First-principles data

formula & symmetry & system & theory & remark & result \\
\hline
sodium lithium yttrium fluoride (NaLiY$_{2}$F$_{8}$) & Cmcm, orthorhombic & neutral F monovacancy (next to 1 Li, 1 Na and 2 Y), cell size N$_{atoms}$ = 24 & TM & - & net μ$_{spin}$ per cell 1 Bohr magnetons; largest single-site spin moment (m$_{max}$) 0.196 Bohr magnetons \\
strontium bismuth sulfide (Sr$_{3}$BiS$_{4}$) & I4/mmm, tetragonal & (100) facet, d$_{slab}$ = 12.0 Å & r²SCAN+SOC & - & workfunction 3.40 eV \\
TaCo intermetallic & P6$_{3}$/mmc, hexagonal & (10$\bar{1}$0) facet, d$_{slab}$ = 8.6 Å & HSE06 & - & calculated bandgap 0.00 eV \\
Sn$_{5}$Ge$_{3}$O$_{8}$ & Pmm2, orthorhombic & nanosheet, 1 monolayer & HSE06 & - & ionization potential (IP) 5.06 eV \\
pyrochlore lanthanum stannate & - & Hf-on-Sn substitution, 1/8 substitution & r²SCAN+D3(BJ)-ATM & doubtful: it includes the strain energy of another functional's geometry & substitution energy E$_{sub}$ -5.58 eV \\
rubidium potassium aluminum fluoride (RbKAlF$_{5}$) & Pmmm, orthorhombic & H-on-F substitution (2-fold site), 1/20 substitution & LC-ωPBE & - & calculated maximum gap around the Fermi energy 12.34 eV; calculated energy separation between the highest filled and lowest empty states 12.34 eV \\
SiGeS$_{4}$ & I4$_{1}$/a, tetragonal & - & HSE06+D3(BJ) & doubtful: it includes the strain energy of another functional's geometry & formation energy from the elements -0.64 eV/atom \\
Cd3Zn2S5 & Imm2 & (100) surface, 4.0 Å film & HSE06 & - & electron affinity χ 3.31 eV \\